DFT results

slab model of the antipolar orthorhombic Pbca ZrO2 (211) surface (free-standing, 5 cation layers), hkl relative to a 10.1 Å × 5.3 Å × 5.1 Å cell, unpassivated by r2SCAN+rVV10 (remark: not checked against measurements; the k-mesh can miss a band edge) → depth of the bulk conduction band minimum below the mean vacuum level of the two faces 3.08 eV
free-standing (-111) slab of monoclinic (P21/c) HfO2 with 5 cation layers, each face with 4 extra O in peroxide form per 44 Å² surface cell by r2SCAN+rVV10 (remark: not checked against measurements; the k-mesh can miss a band edge) → depth of the bulk conduction band minimum below the mean vacuum level of the two faces 4.39 eV